First-principles data

GGA-PBE run on InSbSe2Te, freestanding sheet, using the BiSbSe2Te cell parameters (remark: doubtful) finished: electron affinity χ = 5.04 eV
HSE06@PBE run on RbAgAu6S4 in Cm finished: theoretical E_g (direct) = 1.788 eV
GW (G0W0@PBE) run on orthorhombic barium titanate, P = 10 GPa finished: theoretical E_gap = 3.22 eV; vs observed: BaTiO3 (tetragonal, P4mm) at ambient pressure: band gap = 3.2 eV (approximate)
GGA-PBE run on rock-salt InP in Fm-3m finished: electronic DOS in a window of about ±0.2 eV centered on the Fermi energy = 0.556 states/eV per atom, Fermi velocity averaged over the Fermi surface = 7.052 10⁵ m/s, relative energy vs. the sphalerite-type polymorph = 242.8 meV/atom
MACE-MPA-0 (machine-learned potential) run on Ge2COS in Cc, (001) plane strained biaxially by +0.75% finished: average volume per atom = 18.0 Å³ per atom
GGA-PBE run on Sr2TiHfO6 in P4/mmm finished: average volume per atom = 13.2 Å³ per atom
r2SCAN meta-GGA run on Ga2SeS, sheet, -2% biaxial strain in its plane (remark: doubtful) finished: electron affinity χ = 3.64 eV
GGA-PBE run on Al3P2As in Pmm2, +3.6% shear strain between [001] and [100] finished: hole effective mass (harmonic mean over directions) = 0.317 mₑ, E_strain = 5.034 meV/atom, shear stress = 2.065 GPa
GGA-PBE run on Sr2TiSnO6 in I4/m, P = 8 GPa finished: length of lattice vector a = 5.557 Å, c lattice constant = 8.016 Å, ρ_calc = 5.873 g/cc, average nearest-neighbor distance ⟨d_NN⟩ = 2.084 Å, shortest bond length from Ti to its first coordination sphere = 1.947 Å, longest Ti bond length in the first coordination shell = 1.955 Å
GGA-PBEsol run on Pd4GeSi3 in Pm, (001) plane strained biaxially by +2.4% finished: electronic DOS in a window of about ±0.2 eV centered on the Fermi energy = 0.232 states/eV per atom, E_strain = 11.32 meV/atom, average in-plane normal stress (+ tensile, − compressive) = 4.951 GPa
MACE-MPA-0 (machine-learned potential) run on Sr2CaTi2O7 in I4mm finished: formation energy from the elements = -3.24 eV atom⁻¹
GGA-PBE run on Li9Ge4 in P6_3/mmc, +2.25% [1-100]/[11-20] shear strain finished: electronic DOS in a window of about ±0.4 eV centered on the Fermi energy = 0.206 states/eV per atom, E_strain = 0.659 meV/atom, shear stress = 0.634 GPa
MACE-MPA-0 (machine-learned potential) run on GdSeS in P4/nmm finished: arithmetic mean of the Voigt and Reuss shear moduli = 36.44 GPa, Young's modulus E in the Hill approximation = 95.04 GPa, elastic stiffness c11 = 136.3 GPa, elastic stiffness c12 = 67.77 GPa, elastic stiffness c13 = 44.61 GPa, elastic stiffness c33 = 142.4 GPa
PET-OMat-S (machine-learned potential) run on Zn2SSe in P6_3mc, +3% (0001) biaxial strain, out-of-plane dimension fixed (remark: without LO-TO splitting) finished: highest optical phonon frequency at Γ = 301 cm⁻¹
AM05 run on Rb3CrBr6 in I4/mmm finished: average volume per atom = 39.8 Å³ per atom
DFT-LDA run on MnFe2Pt4Ni5 in Pmm2, +2% biaxial strain in the (100) plane finished: longest Fe bond length in the first coordination shell = 2.733 Å, out-of-plane strain normal to (100) = -2.457 %